Computed values

Calculations on an ordered monolayer of the phosphonic acid C4H11O3P (R-PO(OH)2 → RPO3H* + ½ H2, R = butyl) on bare (111)-oriented copper surface (4.55 molecules per nm², 1 per cell) with optB88-vdW on rev-vdW-DF2 geometries (remark: not checked against measurements; noisy by about 0.05 eV) yield a work function of the uncoated surface of 5.09 eV.